{"formula": "gas-phase reaction AlCl2(OEt) → AlHCl2 + MeCHO", "xc": "transition-state theory on CCSD(T)//PBE0-D3(BJ)", "remark": "not checked against measurements; the saddle lies below the separated products", "log10 k∞ (s⁻¹) at 200 °C": -4.1, "log10 k∞ (s⁻¹) at 300 °C": -1.1, "log10 k∞ (s⁻¹) at 400 °C": 1.1}
{"formula": "gas-phase reaction BiH2(OiPr) → BiH2(OH) + propene", "xc": "transition-state theory on PBE0-D3(BJ)", "remark": "not checked against measurements", "log10 k∞ (s⁻¹) at 200 °C": -12.3, "log10 k∞ (s⁻¹) at 300 °C": -7.7, "log10 k∞ (s⁻¹) at 400 °C": -4.5}
{"formula": "gas-phase reaction Be(NEt2)2 → BeH(NEt2) + EtN=CHMe", "xc": "transition-state theory on CCSD(T)//PBE0-D3(BJ)", "remark": "not checked against measurements; the saddle lies below the separated products", "log10 k∞ (s⁻¹) at 200 °C": -5.4, "log10 k∞ (s⁻¹) at 300 °C": -2.2, "log10 k∞ (s⁻¹) at 400 °C": 0.1}
{"formula": "gas-phase reaction TaO(NMe2)3 → Ta(O)H(NMe2)2 + MeN=CH2", "xc": "transition-state theory on r2SCAN-D4//PBE0-D3(BJ)", "remark": "not checked against measurements; the saddle lies below the separated products", "log10 k∞ (s⁻¹) at 200 °C": -8.1, "log10 k∞ (s⁻¹) at 300 °C": -4.3, "log10 k∞ (s⁻¹) at 400 °C": -1.6}
{"formula": "gas-phase reaction B(OiPr)3 → B(OH)(OiPr)2 + propene", "xc": "transition-state theory on PBE0-D3(BJ)", "remark": "not checked against measurements", "log10 k∞ (s⁻¹) at 200 °C": -14.3, "log10 k∞ (s⁻¹) at 300 °C": -9.3, "log10 k∞ (s⁻¹) at 400 °C": -5.8}
{"formula": "gas-phase reaction BCl2(OEt) → BCl2(OH) + C2H4", "xc": "transition-state theory on ωB97M-V//PBE0-D3(BJ)", "remark": "not checked against measurements", "log10 k∞ (s⁻¹) at 200 °C": -14.2, "log10 k∞ (s⁻¹) at 300 °C": -9.3, "log10 k∞ (s⁻¹) at 400 °C": -5.8}
{"formula": "gas-phase reaction Sn(OMe)4 → SnH(OMe)3 + HCHO", "xc": "transition-state theory on ωB97M-V//PBE0-D3(BJ)", "remark": "not checked against measurements", "log10 k∞ (s⁻¹) at 200 °C": -10.4, "log10 k∞ (s⁻¹) at 300 °C": -6.3, "log10 k∞ (s⁻¹) at 400 °C": -3.3}
{"formula": "the gas-phase reaction Zr(tBu)(OMe)3 → ZrH(OMe)3 + Me2C=CH2", "xc": "transition-state theory on CCSD(T)//PBE0-D3(BJ)", "remark": "not checked against measurements", "log10 k∞ (s⁻¹) at 200 °C": -2.8, "log10 k∞ (s⁻¹) at 300 °C": 0.1, "log10 k∞ (s⁻¹) at 400 °C": 2.1}
{"formula": "the gas-phase reaction GeH3Et → GeH2 + C2H6", "xc": "transition-state theory on r2SCAN-D4//PBE0-D3(BJ)", "remark": "not checked against measurements", "log10 k∞ (s⁻¹) at 200 °C": -11.4, "log10 k∞ (s⁻¹) at 300 °C": -7.0, "log10 k∞ (s⁻¹) at 400 °C": -3.9}
{"formula": "gas-phase reaction GaH2(iBu) → GaH + isobutane", "xc": "transition-state theory on ωB97M-V//PBE0-D3(BJ)", "remark": "not checked against measurements", "log10 k∞ (s⁻¹) at 200 °C": -16.5, "log10 k∞ (s⁻¹) at 300 °C": -11.2, "log10 k∞ (s⁻¹) at 400 °C": -7.5}
{"formula": "gas-phase reaction ZnH(NiPr2) → Zn + HNiPr2", "xc": "transition-state theory on PBE0-D3(BJ)", "remark": "not checked against measurements", "log10 k∞ (s⁻¹) at 200 °C": -14.3, "log10 k∞ (s⁻¹) at 300 °C": -9.5, "log10 k∞ (s⁻¹) at 400 °C": -6.1}
{"formula": "gas-phase reaction Y(NEtMe)3 → YH(NEtMe)2 + MeN=CHMe", "xc": "transition-state theory on PBE0-D3(BJ)", "remark": "not checked against measurements; the saddle lies below the separated products", "log10 k∞ (s⁻¹) at 200 °C": 0.3, "log10 k∞ (s⁻¹) at 300 °C": 3.9, "log10 k∞ (s⁻¹) at 400 °C": 6.4}
{"formula": "the gas-phase reaction ZnMe(NEtMe) → ZnHMe + MeN=CHMe", "xc": "transition-state theory on ωB97M-V//PBE0-D3(BJ)", "remark": "not checked against measurements", "log10 k∞ (s⁻¹) at 200 °C": -5.5, "log10 k∞ (s⁻¹) at 300 °C": -2.2, "log10 k∞ (s⁻¹) at 400 °C": 0.2}
{"formula": "gas-phase reaction PH2(tBu) → PH3 + Me2C=CH2", "xc": "transition-state theory on CCSD(T)//PBE0-D3(BJ)", "remark": "not checked against measurements", "log10 k∞ (s⁻¹) at 200 °C": -16.5, "log10 k∞ (s⁻¹) at 300 °C": -11.2, "log10 k∞ (s⁻¹) at 400 °C": -7.4}
{"formula": "gas-phase reaction InH2(OSiMe3) → InH + SiMe3(OH)", "xc": "transition-state theory on ωB97M(2)//PBE0-D3(BJ)", "remark": "not checked against measurements", "log10 k∞ (s⁻¹) at 200 °C": -7.5, "log10 k∞ (s⁻¹) at 300 °C": -3.8, "log10 k∞ (s⁻¹) at 400 °C": -1.2}
{"formula": "gas-phase reaction In(OEt) → In(OH) + C2H4", "xc": "transition-state theory on ωB97M-V//PBE0-D3(BJ)", "remark": "not checked against measurements", "log10 k∞ (s⁻¹) at 200 °C": -14.9, "log10 k∞ (s⁻¹) at 300 °C": -9.9, "log10 k∞ (s⁻¹) at 400 °C": -6.4}